Calculated properties

PBEsol gives the A-type step on the (111) surface of Ni (Fm-3m, No. 225) (Ni atom coordinated by 7 atoms within 2.94 Å, non-reconstructed (335) vicinal with single-height steps separating terraces of width 7.8 Å) a displacement Δz from the ideal bulk site along the outward normal of the vicinal surface of -0.11 Å, an average relative bond-length change Δd/d_bulk of -1.9 %, a centroid of the occupied d-projected DOS with respect to EF of -1.67 eV and a magnetic moment on the atom of 0.73 μB.

PBEsol gives the step along [1-12] on the (110) surface of Ir (Fm-3m) (unreconstructed, one layer high, from the vicinal (13 11 -1) surface with terraces 13.3 Å wide, for the Ir atom with 10 neighbours within 3.25 Å) a displacement Δz from the ideal bulk site along the outward normal of the vicinal surface of 0.03 Å, an average relative bond-length change Δd/d_bulk of -0.4 % and a centroid of the occupied d-projected DOS with respect to EF of -3.40 eV.

r2SCAN gives a (100)-oriented surface of HfSi2 (Cmcm, No. 63) (C49 structure, axes c < a < b, 16.5 Å slab, relaxed in the 1×1 cell, a cut that shares one atomic plane's atoms between the two sides, with 1 Hf and 1 Si per cell outermost on one side and 1 Hf and 3 Si per cell on the other, on the side cut with 1 Hf and 1 Si per cell outermost, for the outermost Si atom) (remark: r2SCAN probably overstates the clean faces' magnetism) an outward relaxation relative to the bulk-terminated position of 0.01 Å, a lateral displacement relative to the bulk-terminated position of 0.11 Å, a Bader charge of -0.50 e, a nearest-neighbour Si-Si distance of 2.486 Å and a magnetic moment on the atom of 0.00 μB.

r2SCAN gives the (10-11) surface of ZrB2 (P6/mmm) (AlB2-type structure, 17.4 Å slab, relaxed in the 1×1 cell, cut between atomic planes 1.45 Å apart, with B outermost on both sides, for the B atom 0.51 Å below the outermost atom) an outward relaxation relative to the bulk-terminated position of 0.08 Å, a lateral displacement relative to the bulk-terminated position of 0.07 Å, a Bader charge of -0.66 e and a nearest-neighbour B-B distance of 1.772 Å.

r2SCAN predicts that a (10-11)-oriented surface of Sc (P63/mmc, No. 194) (17.6 Å thick slab, relaxed (1×1) surface cell, cleaved between planes 2.10 Å apart, topmost Sc atom) (remark: a lower, probably false magnetic state was set aside) has an outward relaxation relative to the bulk-terminated position of -0.15 Å, a lateral displacement relative to the bulk-terminated position of 0.01 Å and a nearest-neighbour Sc-Sc distance of 3.087 Å.

r2SCAN predicts that a (10-11)-oriented surface of Ti (P63/mmc, No. 194) (15.6 Å thick slab, relaxed (1×1) surface, cleaved between atomic layers 1.86 Å apart, Ti atom 0.40 Å below the topmost atom) (remark: in r2SCAN the structure is unstable, or nearly so, even before it's strained; r2SCAN probably overstates the clean faces' magnetism) has an outward relaxation relative to the bulk-terminated position of -0.13 Å, a lateral displacement relative to the bulk-terminated position of 0.03 Å, a nearest-neighbour Ti-Ti distance of 2.789 Å and a magnetic moment on the atom of 0.41 μB.

PBEsol predicts that a kink in the step along [1-11] on the (110) surface of Ta (Im-3m) (unreconstructed, from the vicinal (17 14 -5) surface with kinks 12.3 Å apart and terraces 9.6 Å wide, mean over the Ta atoms with 10 neighbours within 3.41 Å) has a displacement Δz from the ideal bulk site along the outward normal of the vicinal surface of -0.09 Å, an average relative bond-length change Δd/d_bulk of -1.4 % and a centroid of the occupied d-projected DOS with respect to EF of -1.58 eV.